Simulation summary

Task: estimate the PBE result for alpha-PbO2-type germania(010) (13.5 Å thick film).
Answer: ionization energy 7.7 eV